Computed values

## Ta5Rh4Pd in P4/mmm
r2SCAN results
D(E) averaged from about 0.2 eV below to about 0.2 eV above EF: 0.726 states/eV per atom

## Mn3Ge in I4/mmm, substitutional Ni impurity at the Mn site (site 1 of 2), sublattice concentration 1/24
r2SCAN results
remark: doubtful
substitution energy E_sub: 0.17 eV

## CdAs2 in P4_12_12, (001) face, 15.5 Å thick film
LDA results
ionisation energy: 4.82 eV

## MgCu2SiS2Se2 in Fmm2, (110) face, 13.8 Å thick film
BEEF-vdW results
computed bandgap: 1.14 eV

## CaCo2As2 in P4/nmm, (100) face, 4.0 Å thick film
MACE-MPA-0 (machine-learned potential) results
γ_surf: 0.84 J m-2

## Y8FeGa2 in C2/m, (100) face, 8.5 Å thick film
MS0 results
remark: doubtful: it includes the strain energy of another functional's geometry
γ_surf: 1.15 J m-2

## Zr5Co2Ga in I4/mcm, substitutional Pb impurity at the Ga site, sublattice concentration 1/4
optB88-vdW results
remark: doubtful: it includes the strain energy of another functional's geometry
substitution energy E_sub: 0.81 eV

## antifluorite Li2O, substitutional As impurity at the O site, sublattice concentration 1/16
r2SCAN+D3(BJ) results
net μ_spin per cell: 1 μ_B
maximum local spin moment: 0.347 μ_B

## AgBiSnS4 in Imma
r2SCAN+rVV10 results
computed max. energy gap near EF: 0.375 eV
computed E_LUMO − E_HOMO: 0.375 eV

## Pt in I4/mmm, (110) face, 7.1 Å thick film
r2SCAN+SOC results
E_vac − EF: 5.74 eV
observed: Pt (Fm-3m): work function 5.84 eV (single crystal, (110) face, field emission)

## LaZrGe in P4/nmm, neutral antisite Zr on the La sublattice, 24-atom cell, μi = μi(pure element)
r2SCAN results
E_form: 0.59 eV

## La6CuSe5 in C2/m
PBEsol results
θD from the mean sound velocity: 246.0 K

## Hf4SnGe in P4/mcc, (101) surface, 8.4 Å film
HSE06 results
E_vac − EF: 3.59 eV

## IrCo2AgAl4 in R-3m, (11-20) face, 10.4 Å thick film
r2SCAN results
mean NN distance: 2.483 Å
extent of the slab's atomic coordinates along the surface normal: 8.800 Å
closest atom–atom distance: 2.378 Å

## TiIr8 in I4/mmm, (110) face, 23.0 Å thick film
PBEsol results
D(E) averaged from about 0.2 eV below to about 0.2 eV above EF: 1.100 states/eV per atom

## ScIn2N3 in P-3m1
r2SCAN results
atomic volume: 12.2 Å³ per atom

## FeAl3Si2 in Pbcn, Ni substituting for Fe, 1 in 4
r2SCAN results
unit-cell parameter a: 6.008 Å
b-axis lattice constant: 6.005 Å
cell length c: 9.505 Å
mean distance between the dopant and its 10 nearest neighbours: 2.510 Å
relative variation of the volume per atom: 0.493 %

## trigonal GdH3, neutral missing H atom (9-fold site), 24-site supercell
HSE06 results
remark: doubtful
spin polarization near the Fermi level: 84.66 %

## V6IrRh in Pm-3
mBEEF results
D(E) averaged from about 0.4 eV below to about 0.4 eV above EF: 0.800 states/eV per atom

## LaY2Al9 in C2/m, neutral missing Al atom (site 3 of 3), 36-atom cell, μi = μi(pure element)
MS-B86bl results
remark: doubtful: it includes the strain energy of another functional's geometry
E_form: 1.31 eV

## V3S2 in I4/mmm, 2D sheet, 3 ML
r2SCAN+rVV10 results
D(E) averaged from about 0.2 eV below to about 0.2 eV above EF: 0.600 states/eV per atom

## Cu7GaAl4 in P-1, neutral antisite Ga on the Al sublattice (next to 4 Al and 8 Cu), 24-site supercell
r2SCAN+D3(BJ)-ATM results
D(E) averaged from about 0.4 eV below to about 0.4 eV above EF: 0.212 states/eV per atom

## MgLa3AlS7 in P6_3, substitutional P impurity at the S site (site 3 of 3), sublattice concentration 1/14
GAM results
computed max. energy gap near EF: 0.620 eV
computed E_LUMO − E_HOMO: 0.463 eV

## Hf6RhSn2 in P-62m, substitutional Sc impurity at the Hf site (13-fold site), sublattice concentration 1/18
MACE-MPA-0 (machine-learned potential) results
substitution energy E_sub: -0.26 eV